Computed values

[DD-PBE0 on HSE06 geometries] monoclinic ZrO2 in P21/c, Cl on O's site next to interstitial F, charge +1, spin 1/2, on the O site with 3 Zr at a mean 2.09 Å, about C1 symmetry, nucleus: O with 3 Zr at 2.05 to 2.16 Å, 4.6 Å from the atom with the most spin (remark: this charge is never the stable one): a_iso(¹⁷O) = -6.48 MHz, ¹⁷O dipolar hyperfine coupling T (A∥ = a_iso + 2T) = -6.74 MHz, ¹⁷O quadrupolar coupling constant CQ = -0.94 MHz, site spin magnetisation (Voronoi-cell integration) = 0.040 electrons
[DD-PBE0 on HSE06 geometries] monoclinic hafnium oxide in #14, sulfur–tantalum defect pair (SO–TaHf), charge -1, spin 1, on the O site with 3 Hf at a mean 2.08 Å, about C1 symmetry, nucleus: O with 3 Hf at 2.12 to 2.24 Å and 1 Ta at 2.24 Å, 2.24 Å from the atom with the most spin: a_iso(¹⁷O) = 1.19 MHz, ¹⁷O dipolar hyperfine coupling T (A∥ = a_iso + 2T) = -1.94 MHz, ¹⁷O quadrupolar coupling constant CQ = -1.65 MHz, site spin magnetisation (Voronoi-cell integration) = 0.069 electrons
[HSE] gallium nitride, iron–zinc defect pair (FeGa–ZnGa), charge 0, spin 2, about C1 symmetry, nucleus: Ga with 4 N at 1.94 to 1.96 Å, 3.2 Å from the atom with the most spin: ⁶⁹Ga nuclear quadrupole coupling eQV_zz/h = 9.25 MHz, EFG asymmetry parameter η = 0.25, site spin magnetisation (Voronoi-cell integration) = 0.015 electrons, s-orbital spin population in the atom's PAW sphere = 0.005 electrons, integrated p spin density inside the atomic PAW sphere = 0.013 electrons, Nd↑ − Nd↓ in the atom's PAW sphere = -0.001 electrons
[rev-vdW-DF2] hydrogen-terminated germanium (111) with one hydrogen atom on every surface atom, band of the bend of GeH bonded to three Ge (8 modes per cell) at the reacting site after the step Ge-H* + Hf(NMe2)4 → Ge-Hf(NMe2)3* + HNMe2, slab model with a cell area of 1.2 nm² (remark: the product may have lower forms): harmonic freq. (intensity-weighted avg.) = 539 cm⁻¹
[HSE06 ΔSCF on r2SCAN geometries] amorphous Ga-Zn-O with Ga:Zn = 5:1, random atom, no defects (remark: not checked against measurements; a learned potential made the glass): average O 1s chemical shift from the mean oxygen binding energy in the defect-free film (64 sites) = -0.04 eV, O 1s chemical shift with respect to the average O 1s binding energy in the defect-free film, lowest of 64 sites = -1.15 eV, O 1s core-level shift (CLS) from the mean O 1s BE of the defect-free film, maximum across 64 sites = 0.88 eV, intersite spread in the chemical shift of the O 1s photoelectron binding energy (1σ, 64 sites) = 0.43 eV, O 1s XPS binding energy shift from the oxygen average of the defect-free film, mean of the 27 sites coordinated to 2 Ga and 1 Zn = -0.18 eV, O 1s BE shift vs. the defect-free film's O mean (average of the 26 sites with 3 Ga as bonded neighbors) = 0.13 eV
[RPBE//rev-vdW-DF2] reaction Al(N(CH3)2)I* → Al(N(CH3)2)* + I* on Al/Cu-terminated η2-CuAl(001) (axes b < c < a): Ea from the adsorbed reactant = 0.49 eV
[optB88-vdW//rev-vdW-DF2] Al(N(CH3)2)F2 fragment on the aluminum-terminated NiAl(100) surface (remark: the same calculation in rev-vdW-DF2 missed its lab check): adsorption energy ΔE_ads (exothermic negative) = -3.18 eV, formation energy relative to Al(s), CH4(g), NH3(g), HF(g) and H2(g) = -4.51 eV
[harmonic transition-state theory on RPBE//rev-vdW-DF2] decomposition of surface-bound Mo(CO)5 to surface-bound Mo(CO)4 and CO on silicon-terminated Mo5Si3(110) (remark: a ligand is bound by another atom than usual): 200 °C forward rate constant, log10(k/s⁻¹) = 7.8, 300 °C forward rate constant, log10(k/s⁻¹) = 8.8, 400 °C forward rate constant, log10(k/s⁻¹) = 9.4
[r²SCAN] a-In2O3, In atom (bonded to 6 O; to 5 O without the defect; 3.44 Å from the defect) at an O vacancy holding two H (charge +2; as one H on metal and a hydroxyl; the missing O was bonded to 3 In; nearest metals In at 2.2 Å, In at 2.3 Å, In at 2.4 Å, In at 3.2 Å and In at 3.2 Å) (remark: not checked against measurements; a learned potential made the glass; without the cell's charged background, about 0.2 eV higher per unit of positive charge; with the core hole its sign may differ): initial-state indium 1s core-electron binding energy minus its mean value in the film without defects = 0.24 eV, defect-induced initial-state shift in the In 1s binding energy of the same atom = 0.05 eV
[r2SCAN+rVV10] pristine hexagonal La2O3(0001), O atom (bonded to H and C, and to La of the surface; donating an H bond to O) of intact adsorbed hexafluoroacetylacetone (enol), adsorbed at an areal density of 0.83/nm²: bonded O–H distance = 1.00 Å, bonded O–C distance = 1.42 Å, bond length between adsorbate O and surface La = 2.64 Å, H···O hydrogen-bond length (as donor) = 1.66 Å, vertical offset Δz from the highest non-H atom of the pre-adsorption surface = 1.8 Å
[RPBE] Ta in Im-3m, Ti on Ta's site next to a vacancy of Ta, in the lowest form on its migration path (remark: a rival form or path lies close; the same calculation in PBEsol missed its lab check): lowest principal value of the force dipole tensor (positive when it dilates the crystal) = -11.1 eV, intermediate eigenvalue of the elastic dipole tensor (positive for lattice expansion) = -9.9 eV, largest principal value of the elastic dipole tensor (positive for lattice expansion) = -9.9 eV
[r²SCAN] hexagonal tantalum nitride in #189, indium diffusion by exchange with a vacancy, replacing tantalum, with a tantalum-site vacancy as its partner (remark: not checked against measurements; may not be converged with the cell's size): vacancy–solute binding energy, positive for attraction = -0.30 eV